First-principles data

MgCd4S5 (#82)
functional: r2SCAN+rVV10
calculated band gap: 1.97 eV

ScNb3O6 (#182)
functional: r2SCANh
calculated band gap: 1.91 eV

KTaSeS (#186)
functional: HSE06
calculated band gap: 1.21 eV

PN3H6F2 (R32)
functional: HSE06
calculated band gap: 5.72 eV

BaY2ReIrH12 (R3m)
functional: HSE06
calculated band gap: 1.93 eV

V2O5 (#85)
functional: r2SCAN+U+rVV10
calculated band gap: 1.76 eV
measured: V2O5 (Pmmn): band gap 2.3 eV

AlGe2Si2As (Pmn21)
functional: HSE06
calculated band gap: 1.20 eV

GeBr4 (#215)
functional: HSE06
calculated band gap: 3.44 eV

zircon-type ThGeO4
functional: HSE06
calculated band gap: 5.84 eV

Ca2Lu3N4 (#166)
functional: PBEsol
calculated band gap: 0.00 eV

Sr7Al6HfO18 (#148), start: r²SCAN
functional: GW (G0W0@r2SCAN)
calculated band gap: 6.29 eV

WMoSe3S (#31)
functional: r2SCAN+rVV10
calculated band gap: 1.02 eV